Simulation summary

Q: What does HSE06-D3(BJ)//r²SCAN+rVV10 give for the reaction O-H* + MoOCl4 → O-MoOCl3* + HCl at a full inhibitor layer of bis(dimethylamino)dimethylsilane (bound by SiMe2(NMe2)2 + H* → SiC4H12N* + C2H7N; 2.1 per nm²) on amorphous SiO2 with 4.1 OH per nm² (1.45 nm² cell) (remark: not checked against measurements; its electronic state is in doubt; one patch of a glass that a learned potential made; the slab has a lower form)?
A: The transition-state energy (relative to the separated reactants) is 0.57 eV, the shift of the transition-state energy by the inhibitor (inhibited less uninhibited surface, each at its best site) is 0.98 eV and the reaction energy (from the separated reactants to the adsorbed products) is 0.35 eV.